Computed values

[DFT-HSE06] InGaPAs (space group P3m1, #156), under biaxial strain of +1.2% in the (0001) plane: theoretical band gap = 0.59 eV
[TPSS] CaCu5-type YNi5, under biaxial strain of +3% in the (0001) plane: net spin moment = 0.24 Bohr magnetons per atom